Computed values

[HISS] interstitial F in amorphous InGaZnO4 of low density (4.75 g/cm³), Fermi level at the conduction band minimum, against ½F2 (remark: a learned potential made the glass; not checked against measurements): standard deviation over sites of the formation energy (charge -1) = 0.28 eV
[DD-PBE0] N on O's site in amorphous In-Zn oxide (In:Zn = 1:2), Fermi level at the conduction band minimum, against ½N2 and ½O2 (remark: a learned potential made the glass; not checked against measurements, and a related check on crystals missed): standard deviation over sites of the formation energy (charge +1) = 0.36 eV, standard deviation over sites of the formation energy (charge -1) = 0.28 eV
[DD-PBE0] F on O's site in amorphous In-Ga-Zn oxide (In:Ga:Zn = 1:1:2), Fermi level at the conduction band minimum, against ½F2 and ½O2 (remark: a learned potential made the glass; not checked against measurements; some of its traps are shallow in r2SCAN, and may ionise in a larger cell): standard deviation over sites of the formation energy (charge -1) = 0.71 eV
[HSE06] V_O filled by two H in amorphous In-Ga-Zn-O, In:Ga:Zn = 4:2:3, EF = CBM, chemical-potential references ½O2, ½H2 (remark: a learned potential made the glass; not checked against measurements): standard deviation over sites of the formation energy (charge +2) = 0.36 eV, standard deviation over sites of the formation energy (charge 0) = 0.42 eV
[HSE06 (relaxed in HSE06)] interstitial chlorine in amorphous indium gallium oxide (In:Ga = 1:5), Fermi energy at EC, chemical potential set by ½Cl2 (remark: a learned potential made the glass; not checked against measurements): standard deviation over sites of the formation energy (charge -1) = 0.39 eV